DFT results

Within DFT (PBEsol), Sn3Ag [R-3m, rhombohedral] (remark: without LO-TO splitting) is found to have a highest Γ-point phonon frequency of 140 cm-1.
MnAuS2 [R-3m, rhombohedral] was studied in r2SCAN meta-GGA (remark: doubtful: it relaxed to a cell whose proportions differ from the given one's by over 8%), where its ΔEf equals -0.64 eV/atom.
Within r2SCAN meta-GGA, TaNb5 [C2/m] is found to have a minimum optical phonon frequency ω_min at the Γ point (imaginary modes negative) of 98.58 cm-1.
MoSi2-type Ti2Pd [I4/mmm] (+1.5% biaxial strain in the (110) plane, other dimensions held) was studied in DFT (PBEsol), where its minimum optical phonon frequency ω_min at the Γ point (imaginary modes negative) equals 143.4 cm-1.
GaIn3Se2S2 [Cm, monoclinic] (external pressure of 3 GPa) was studied in HSE06+D3(BJ), where its theoretical smallest direct gap equals 1.703 eV.
Cs2PbH4 [I4/mmm] was studied in PET-MAD-S 1.6+D3(BJ) (machine-learned potential), where its minimum optical phonon frequency ω_min at the Γ point (imaginary modes negative) equals -857.2 cm-1.
GaAuSe2 [P42/m, tetragonal] (biaxially strained by +1% in the (110) plane) was studied in HSE06 hybrid DFT, where its cell length c equals 6.460 Å, its density equals 5.124 g cm⁻³, its average nearest-neighbor distance ⟨dNN⟩ equals 2.430 Å, its shortest bond length from Se to its first coordination sphere equals 2.423 Å and its maximum first-shell Se–neighbour separation r_max equals 2.450 Å.
Ca2InO3F [P4/nmm] was studied in r2SCAN meta-GGA, where its CBM effective mass equals 0.40 m_0.
SnSiGe2 [Pmm2] (at 1.5 GPa) was studied in HSEsol, where its theoretical VBM–CBM gap equals 0.21 eV.
Within PET-MAD-S 1.6 (machine-learned potential), Mg6S5Se [C2/m, monoclinic] (remark: without LO-TO splitting) is found to have a highest Γ-point phonon frequency of 361 cm-1.
Al2Rh3Ba [P6/mmm, hexagonal] was studied in DFT (PBEsol), where its density of electronic states g(E) within roughly 0.2 eV on either side of the Fermi level equals 0.400 states/eV per atom, its polycrystalline shear modulus in the Voigt-Reuss-Hill approximation equals 55.34 GPa, its Hill-averaged Young's modulus equals 144.4 GPa, its C11 equals 192.2 GPa, its C12 equals 55.64 GPa and its C13 equals 111.6 GPa.
Within rVV10, WHf3S8 [P-6m2] is found to have a minimum optical phonon frequency ω_min at the Γ point (imaginary modes negative) of 12.26 cm-1.